Computed values

Task: estimate the LDA result for an atomically thin sheet of NbSe2 (niobium(IV) selenide).
Answer: WF 5.78 eV

Q: What does PBE+D3(BJ) give for a sheet of VS2 (two layers, parallel, S over S)?
A: The WF is 5.48 eV.

Task: estimate the r2SCAN+D3(BJ) result for an atomically thin sheet of GaCBr.
Answer: WF 5.67 eV

Task: estimate the optB86b-vdW result for an atomically thin sheet of NbOS (two layers, parallel, O over a hollow) (remark: doubtful).
Answer: WF 6.14 eV

Task: estimate the MS2 result for an atomically thin sheet of HfSTe (two layers, parallel, Te over Hf) (remark: doubtful).
Answer: WF 4.90 eV

Q: What does PBE+D3(BJ) give for an atomically thin sheet of NbS2 (niobium(IV) sulfide) (two layers, turned 180°, S over Nb)?
A: The WF is 6.08 eV.

Q: What does LDA give for an atomically thin sheet of GeBiSbTe4 (two layers, turned 180°, Te over Te) (remark: doubtful)?
A: The WF is 5.38 eV.

Task: estimate the r2SCAN+rVV10 result for a sheet of FeBr2 (two layers, turned 180°, Br over a deeper Br).
Answer: WF 5.26 eV

Task: estimate the PBE+D3(BJ) result for an atomically thin sheet of TiS2 (titanium disulphide) (two layers, turned 180°, S over Ti).
Answer: WF 5.79 eV

Task: estimate the r2SCAN+rVV10 result for an atomically thin sheet of CoO2 (cobalt(IV) oxide) (two layers, parallel, O over a deeper O).
Answer: WF 8.10 eV

Task: estimate the LDA+SOC result for an atomically thin sheet of ZrSeTe (two layers, turned 180°, Se over Se) (remark: doubtful).
Answer: WF 5.15 eV

Q: What does LDA give for a sheet of GeSb2Se4 (two layers, parallel, Se over a deeper Se) (remark: doubtful)?
A: The WF is 5.85 eV.

Task: estimate the SCAN result for an atomically thin sheet of C (carbon) (remark: doubtful).
Answer: WF 4.25 eV

Q: What does LDA give for an atomically thin sheet of TiSe2 (titanium(IV) selenide) (two layers, turned 180°, Se over Se)?
A: The WF is 5.55 eV.

Q: What does PBE+D3(BJ) give for an atomically thin sheet of TaS2 (tantalum disulphide) (two layers, parallel, S over S)?
A: The WF is 5.95 eV.

Task: estimate the PBE+D3(BJ) result for an atomically thin sheet of VAsBr (two layers, turned 180°, As over V) (remark: doubtful).
Answer: WF 4.08 eV